Computed values

amorphous InGaZnO4, In atom (bonded to 5 O; 2.64 Å from the defect) at an O vacancy holding two H (charge +2; as one H on metal and a hydroxyl; the missing O was bonded to 2 Ga and 1 Zn; nearest metals Ga at 2.0 Å, Zn at 2.1 Å, Ga at 2.5 Å, Ga at 3.1 Å and In at 3.4 Å) by LAK on r²SCAN geometries (remark: such values missed their lab check, which had only other elements; a learned potential made the glass) → quadrupole coupling constant C_Q of ¹¹⁵In 201 MHz